[DFT-PBEsol] PtAgCu6 in P4/mmm: lowest optical phonon at the zone centre (negative if imaginary) = 100.2 cm⁻¹
[rev-vdW-DF2] SnAu2H8 in #2, +0.8% uniaxial strain along [100]: computed band gap = 0.0 eV
[PBEsol+D3(BJ)] SrCaMgPAs in #36, +2.4% biaxial strain in the (100) plane: hole mass (harmonic mean over directions) = 0.393 m_e
[hybrid DFT (HSE06)] Cu2TiN2 in P-3m1: density of states within about 0.2 eV of the Fermi level = 0.101 states/eV per atom
[rev-vdW-DF2] In2ZrSe3 in #11, -2.4% biaxial strain in the (010) plane: volume = 26 Å³ per atom
[PBEsol+DMFT] FePd4Si2 in #166: largest lasting moment of a d shell in the paramagnet = 2.591 μB, largest instantaneous moment of a d shell = 2.748 μB
[CHGNet 0.3.0 (machine-learned potential)] ZnNi3O4 in #223: lowest optical phonon at the zone centre (negative if imaginary) = -482.6 cm⁻¹
[DFT-PBEsol] NbS2, sheet, +2% uniaxial strain in its plane, at right angles to a shortest lattice vector, other dimensions held: work function = 5.3 eV
[DFT-PBEsol] 21R-silicon carbide, +4.5% shear strain between [1-100] and [11-20]: mean electron mass = 0.42 electron masses [measured: unstrained SiC (phase not stated): electron mass 0.6 m_e]
[mBJ] huanzalaite (magnesium tungstate), +0.75% uniaxial strain along [100]: hole mass (harmonic mean over directions) = 2.938 m_e
[PBEsol+DMFT] rutile manganese dioxide, +1.5% biaxial strain in the (001) plane: largest lasting moment of a d shell in the paramagnet = 2.902 μB, largest instantaneous moment of a d shell = 3.108 μB
[DFT-PBEsol] W5Te8 in #12: density of states within about 0.4 eV of the Fermi level = 0.561 states/eV per atom
[MS-PBEl] Ni3O4 in #65: density of states within about 0.2 eV of the Fermi level = 0.817 states/eV per atom
[vdW-DF-C09] LuAuO2 in #166: mean electron mass = 0.54 electron masses
[rMS-RPBEl] Sc4Mn4PbSi3 in #107, spins alternating (110) planes: net moment = 0.0 μB per atom
[MACE-MPA-0+D3(BJ) (machine-learned potential)] YGaS3 in #62: shear modulus (Hill average) = 29.42 GPa, Young's modulus (Hill average) = 79.24 GPa, Poisson's ratio (Hill average) = 0.347, longitudinal speed of sound in a polycrystal = 5.372 km/s, transverse speed of sound in a polycrystal = 2.602 km/s, elastic Debye temperature = 323.6 K